Simulation summary

Within HSE06+D3(BJ), W3Se2S3Te in Cm, monoclinic (remark: doubtful: it includes the strain energy of another functional's geometry) is found to have a formation energy referenced to the Cm phases of W3Se5Te and W3S5Te of -4.545 meV per atom.